## trigonal copper indium gallium oxide Cu2InGaO4 in P-3m1, trigonal, +2.4% uniaxial strain along [1-100], other dimensions held
PBEsol results
remark: doubtful
hole mass (harmonic mean over directions): 2.901 m_e

## monoclinic Rb2AgAsO4 in P21/m, monoclinic
PBEsol results
remark: doubtful
hole mass (harmonic mean over directions): 1.951 m_e

## orthorhombic strontium aluminum zirconium oxide SrAl2ZrO6 in Imm2, orthorhombic
PBE results
remark: doubtful
hole mass (harmonic mean over directions): 1.281 m_e

## monoclinic indium aluminum nitride In3AlN4 in Pm, monoclinic, +0.75% biaxial strain in the (100) plane
PBEsol results
hole mass (harmonic mean over directions): 0.163 m_e
energy relative to the unstrained cell: 1.213 meV/atom
mean in-plane stress, positive in tension: 2.084 GPa